Calculated properties

PtCoTe₄ in C2/m by r²SCAN+rVV10 => colour parameter L* 81, redness (a*) -3, CIELAB b* 3, chroma C* 4